First-principles data

Formula, Space group, System, Theory, Remark, Result
Ag3Cu3Sn2, No. 160, cell parameters taken from Ni3Cu3Sn2, DFT-PBE, -, mean distance to the closest neighbouring atom 2.528 Å; mean first-shell distance at the Ag site 2.768 Å
Lu2Hf2Ni3As8, P-4m2, -, DFT-PBE, -, cell volume per atom 17.7 Å³/atom
Co2Pd2GeSi3, No. 6, -, DFT-PBEsol, -, cell volume per atom 13.2 Å³/atom
BaSrZr2O6, No. 123, -, DFT-r2SCAN, doubtful: it includes the strain energy of another functional's geometry, ΔE relative to Fm-3m -3.59 meV per atom